HSE06 predicts that a zirconium–yttrium defect pair (Zr_Hf–Y_Hf) in monoclinic HfO2 (charge +1, spin 1, about C1 symmetry, nucleus: O with 2 Hf at 2.10 to 2.12 Å, 1 Y at 2.25 Å and 1 O at 2.27 Å, 2.65 Å from the atom with the most spin) has a principal component of A(¹⁷O) with the smallest absolute value of 6.27 MHz, a principal component of A(¹⁷O) with the second-largest magnitude of 7.47 MHz, an oxygen-17 hyperfine interaction tensor eigenvalue farthest from zero of -109 MHz and a core-polarization contribution to the ¹⁷O isotropic hyperfine coupling constant of 33.0 MHz.

PW6B95-D3(BJ)//ωB97X-D3(BJ) predicts that the gas-phase protolysis Ir(CH2CHCHCH2)Cp + HCOOH → Ir(CH2CHCHCH2)(HCOO) + CpH (remark: the same calculation in ωB97M-V missed its lab check on activation energies) has an enthalpy barrier at 298 K with respect to the free reactants on the singlet potential energy surface of 142.3 kJ/mol.

HSE06 on r2SCAN geometries gives an In atom (with a share of the trapped electrons; neighbours O at 2.12, 2.14, 2.16 and 2.42 Å; nearest metal Ga at 2.80 Å; 2.63 Å from the defect) at interstitial H (charge -1; as a hydroxyl; nearest metals Zn at 2.4 Å, Zn at 2.5 Å, In at 2.6 Å, Ga at 2.9 Å and Ga at 3.3 Å) in amorphous InGaZnO_x (In/Ga/Zn molar ratio 2/3/1) (remark: such values missed their lab check, which had only other elements; a learned potential made the glass; metals trap two of the electrons, and in HSE06 such forms are almost never as stable as charge +1; includes a lasting rearrangement of the glass) a ¹¹⁵In quadrupole coupling C_Q (eQV_zz/h) of -167 MHz and a quadrupolar asymmetry parameter ηQ of 0.25.

r2SCAN+rVV10//rev-vdW-DF2 predicts that I-precovered (6.8 nm⁻²), Al-terminated θ-CuAl2(001) with adsorbed AlI3 (lateral cell area: 1.46 nm²) (remark: the same calculation in rev-vdW-DF2 missed its lab check on clean surfaces; the surface itself rearranges) has an adsorption energy (negative values indicate binding) of -0.55 eV.

PBEsol predicts that the band of the Co-C stretch of C bonded to Co, O and three Rh (mixed with the symmetric Rh-C stretch of C bonded to Co, O and three Rh; the higher in wavenumber of 2 such; one mode per cell) at the reacting site after the step CoCp(CO)2 → Co(C5H5)(CO)* + CO* on bare Rh(111) surface (A_cell = 1.0 nm²) (remark: not checked against measurements; the product may have lower forms) has a surface-normal component of the infrared intensity per cell of 12 km/mol.

HSE06 predicts that the titanium interstitial in AlAs (in the lowest-energy configuration along its migration path) (remark: not checked against measurements) has an isotropic elastic dipole in charge state +1 with the Fermi level at the VBM (positive for lattice expansion) of 4.0 eV.

RPBE gives an isolated W adatom on 1 ML pseudomorphic Ru/W(110) (remark: not checked against measurements; the search for paths was incomplete; a lower route may have been missed; a lower site may have been missed; the adatom is metastable, as it's lower once it enters or rearranges the surface; it may sink or react before it hops; the clean slab's structure differs between functionals; the added element's arrangement is assumed) a hopping barrier along the easiest diffusion direction of 0.846 eV and an E_exch, barrier for swapping with a top-layer atom of 0.518 eV.

r2SCAN gives interfacial Sc replacing Al in the CSL-matched Al3Sc(111)/AlN(000-1) interface with N-terminated wurtzite AlN (antisite areal density 1/1.16 nm⁻², 4:13 coincidence-site supercell, twisted by 13.9°, with 3.2% and 3.2% strain on AlN) (remark: not checked against measurements; an idealized interface, with no sites tried inside the AlN; the conductor would break within itself first; the fracture surfaces are metastable; includes a transfer of charge that parted faces wouldn't have) a free-surface segregation energy from a substitutional site in bulk Al3Sc (negative if bound) (antisite atom on the AlN fracture surface) of -5.80 eV.

r2SCAN ΔSCF gives a metal with a share of the trapped electrons at an O vacancy (charge 0) in amorphous Ga-Zn mixed oxide with a molar Ga-to-Zn ratio of 2:1 (remark: not checked against measurements; a learned potential made the glass; some sites include a lasting rearrangement of the glass) a Zn 2p core-level shift (CLS) averaged over 9 Zn sites and referenced to the mean Zn binding energy in the defect-free film of 0.32 eV, a lowest shift in Zn 2p core-electron binding energy (ΔCEBE) among 9 zinc sites, measured from the zinc mean in the defect-free film of 0.03 eV, a Zn 2p core-level binding energy shift relative to the Zn average in the defect-free film (maximum over 9 sites where the atom is Zn) of 0.76 eV and a 1σ scatter in ΔEB(Zn 2p) over 9 sites where the atom is Zn of 0.26 eV.

r2SCAN predicts that a free-standing (110) nanofilm (thickness 2.91 nm) of OsSi in #221 (14-atomic-layer film with current flowing along [001] at 300 K) (remark: not checked against measurements) has a ballistic conductance divided by width (Gb/W) of 19.5 G₀/nm, a ballistic conductance per unit area of 0.519 ×10¹⁵ S/m², a Sharvin conductance per unit area relative to the bulk value of 1.20 and a ratio of electrical conductivity to that of the bulk for a common constant relaxation time of 0.861.

LAK on r2SCAN geometries predicts that an In atom (with a share of the trapped electrons; neighbours O at 2.16, 2.20, 2.21 and 2.39 Å; nearest metal Zn at 2.83 Å; 1.82 Å from the defect) at an O vacancy with one H 2.4 Å away (charge -1; as H on metal; the missing O was bonded to 2 In and 2 Zn; the metals nearest to the vacant site are In at 1.8 Å, Zn at 2.2 Å, In at 2.4 Å, Zn at 2.4 Å and Zn at 3.5 Å) in amorphous In-Zn mixed oxide with a molar In-to-Zn ratio of 1:2 (remark: such values missed their lab check, which had only other elements; a learned potential made the glass; it may ionize in a larger cell; metals trap two of the electrons, and in HSE06 such forms are almost never as stable as charge +1) has a ¹¹⁵In quadrupole coupling C_Q (eQV_zz/h) of 261 MHz and a quadrupolar asymmetry parameter ηQ of 0.42.

rev-vdW-DF2 gives formation of cyclo[CH(Si)CHCHCHCH]* and Cl* from cyclo[CH(SiCl)CHCHCHCH]* on the Ti5Si3(0001) facet with Si/Ti termination (remark: this method missed its lab check; the program warned about an electronic state) an activation barrier relative to the adsorbed reactant of 0.02 eV.

PBEsol gives wurtzite Al0.67Sc0.33N with Hf on 8.33% of the cation sites and C on 8.33% of the anion sites (stress-free, one quasi-random Al28Sc16Hf4C4N44 cell) (remark: not checked against measurements) an a lattice parameter of 3.350 Å and a c lattice parameter of 4.876 Å.

optB88-vdW//rev-vdW-DF2 gives the surface reaction Al(CH3)3Cl_ads → Al(CH3)2Cl_ads + CH3_ads on Ni2Al3(10-11), Al termination (remark: this method puts whole depositions too far uphill) a ΔE_rxn (species adsorbed separately) of -0.82 eV.

PBEsol predicts that the band of the torsion of OH bonded to Si (mixed with the torsion of NH2 bonded to N; 3 modes per cell) at the reacting site after the step O-MoCl4* + N2H4 → O-MoCl3(NHNH2)* + HCl (earlier: MoCl5 binds at O-H and loses Cl as HCl) on Q³ α-cristobalite SiO2(101) surface (4.9 SiOH nm⁻²) (A_cell = 1.6 nm²) (remark: such values missed their lab check in r2SCAN+rVV10; the product may have lower forms; less sure, as it couples to atoms that were held) has an intensity-weighted centroid of the harmonic frequencies of 584 cm-1.

r2SCAN with HSE06 band edges gives B on Se's site in Zn4SeS3 in P-43m (an ordered alloy, in the growth that favours it most, with chemical potentials relative to the elements of -0.04 eV for B and -1.7 eV for Se) (remark: not checked against measurements) a defect formation energy at the valence band maximum (q = +3) of 1.29 eV, a defect formation energy at the valence band maximum (q = +2) of 2.47 eV, a defect formation energy at the valence band maximum (q = +1) of 3.35 eV, a defect formation energy at the valence band maximum (q = 0) of 4.43 eV, a defect formation energy at the valence band maximum (q = -1) of 5.62 eV and a defect formation energy at the valence band maximum (q = -2) of 7.94 eV.